Computed values

SnB2TiO6 (space group R-3), +1.6% biaxial strain in the (11-20) plane, other dimensions held | r²SCAN (remark: without LO-TO splitting) | maximum zone-center phonon frequency (no LO-TO splitting): 1203 cm^-1
TiVGe (space group I4/mmm), under uniaxial strain of +1% in the [100] direction, other dimensions fixed | LDA | D(E) averaged from about 0.2 eV below to about 0.2 eV above EF: 0.607 states/eV per atom